SnGe5N8 in I-4, neutral Ge vacancy (site 2 of 2), 28-atom cell
functional: r2SCAN
average displacement of first-nearest-neighbor atoms away from the defect site: 0.142 Å
largest host-atom relaxation distance: 0.180 Å

Nb3Au in P4/mmm, (110) surface, 7.1 Å film
functional: optB88-vdW
work function: 4.16 eV

In$_2$Pd(100) surface in I4/mcm, t$_{film}$ = 13.1 Å
functional: HSE06
density of electronic states g(E) within roughly 0.2 eV on either side of the Fermi level: 0.338 states/eV per atom

Au$_8$Sb(100) surface in I4/mmm, t$_{film}$ = 8.9 Å
functional: HSE06
remark: doubtful
work function: 4.90 eV

Te$_4$O$_9$ in R$\bar{3}$
functional: HSE06
calculated max. energy gap near E$_F$: 3.574 eV
calculated gap between the highest occupied and lowest unoccupied levels: 3.574 eV

Pd$_2$CrO$_6$ in C2/m, 2D slab, 1-layer
functional: r²SCAN+rVV10
maximum local spin moment: 1.921 μB

Li$_2$O(311) surface in Fm$\bar{3}$m, t$_{film}$ = 18.0 Å
functional: PBEsol
γ$_{surf}$: 1.55 J/m^2

RhIr$_2$Mg$_6$ in P$\bar{3}$m1
functional: HSE06
remark: doubtful: it includes the strain energy of another functional's geometry
ΔH$_f$: -0.42 eV atom⁻¹

Ru$_5$Nb$_2$Ta in Pbam
functional: PBEsol
density of electronic states g(E) within roughly 0.4 eV on either side of the Fermi level: 0.588 states/eV per atom
isotropic shear modulus μ (Hill approximation): 97.05 GPa
Hill-averaged Young's modulus: 260.0 GPa
Poisson's ratio (Voigt–Reuss–Hill average): 0.339
polycrystalline P-wave velocity: 5.744 km s⁻¹
transverse acoustic velocity v$_T$ in polycrystalline form: 2.833 km s⁻¹

LaRuCo2 in R3m, (11-20) surface, 4.1 Å film
functional: PBEsol+DMFT
largest long-lived d-shell local moment in the paramagnetic state: 1.526 μB
largest instantaneous d-shell moment m$_{inst}$: 1.850 μB
mass enhancement factor: 4.010

MgBaH$_4$(110) surface in Cmcm, t$_{film}$ = 7.9 Å
functional: PBEsol
E$_{vac}$ − E$_{CBM}$: 1.19 eV

Mg2Zn3Se5 in I-4m2, (100) surface, 6.1 Å film
functional: HSE06
calculated VBM–CBM gap: 2.85 eV

Ag$_3$AsS$_4$(100) surface in Pmn2$_1$, t$_{film}$ = 7.7 Å
functional: r²SCAN+D3(BJ)-ATM
γ$_{surf}$: 0.42 J/m^2

Ag$_2$ZrHf(110) surface in P4mm, t$_{film}$ = 12.1 Å
functional: HSE06
calculated VBM–CBM gap: 0.00 eV

In$_4$MnCaSe$_8$ in R3m, S-for-Se substitution (S$_\text{Se}$) (next to 4 In), on 1 of 16 sublattice sites
functional: HSE06
remark: doubtful: it includes the strain energy of another functional's geometry
substitution energy: 0.10 eV

Bi$_4$Mg$_5$Sr in P$\bar{3}$m1, K-for-Sr substitution (K$_\text{Sr}$), on 1 of 4 sublattice sites
functional: AM05
calculated gap between the highest occupied and lowest unoccupied levels: 0.000 eV

Cd4ZnSe4S in P1
functional: r2SCAN
reciprocal of the direction-averaged inverse hole effective mass: 0.263 m₀
mixing enthalpy with respect to I$\bar{4}$ Cd$_4$ZnS$_5$ and I$\bar{4}$ Cd$_4$ZnSe$_5$: 2.015 meV atom⁻¹

SnCdAg$_2$S$_3$Se in Cm
functional: HSE06
mean atomic volume: 25.6 Å3/atom

W$_2$TaTi(010) surface in Imm2, t$_{film}$ = 9.0 Å
functional: r²SCAN+rVV10
density of electronic states g(E) within roughly 0.2 eV on either side of the Fermi level: 0.954 states/eV per atom

Zn4As5P3 in P1
functional: HSE06
threshold energy for strong absorption (10 per micrometer): 2.572 eV
reflectance R at λ = 589 nm: 30.83 %
refractive index at a wavelength of 589 nm: 3.497
optical constant k at λ = 589 nm: 0.000
refractive index at a wavelength of 193 nm: 2.162
optical constant k at λ = 193 nm: 2.710

Ga$_2$Ru$_2$Sc in P4/mbm, Cd-for-Ga substitution (Cd$_\text{Ga}$), on 1 of 12 sublattice sites
functional: PBEsol
density of electronic states g(E) within roughly 0.4 eV on either side of the Fermi level: 0.426 states/eV per atom

Zn$_3$Zr$_3$N in Fd$\bar{3}$m, Ta-for-Zr substitution (Ta$_\text{Zr}$), on 1 of 12 sublattice sites
functional: AM05
density of electronic states g(E) within roughly 0.4 eV on either side of the Fermi level: 0.651 states/eV per atom

Co$_3$Pt in Fmmm
functional: PBEsol
lattice parameter along the a axis: 5.108 Å
length of lattice vector b: 5.109 Å
unit cell dimension c: 7.187 Å
density ρ: 13.17 g/cm3
mean NN distance: 2.548 Å
mean separation ⟨d⟩ between cobalt and its 12 closest neighbors: 2.550 Å

O3-NaTiS2 in R-3m, (11-20) surface, 6.9 Å film
functional: HISS
remark: doubtful
E$_{vac}$ − E$_{CBM}$: 3.51 eV